DFT results

Task: estimate the HSE06 result for a Zn monovacancy complexed with a Hf-on-In substitution in ZnGaInO$_4$ [P2/m, no. 10] (Ga and Zn ordered in rows, charge 0, spin 1/2, on the In site with 6 O at a mean 2.19 Å, about C1 symmetry, nucleus: Ga with 4 O at 1.84 to 1.88 Å, 2.42 Å from the atom with the most spin) (remark: this charge is never the stable one; the sign means little, as η is near 1).
Answer: quadrupole coupling eQVzz/h of ⁶⁹Ga 14.4 MHz and field-gradient asymmetry η 0.98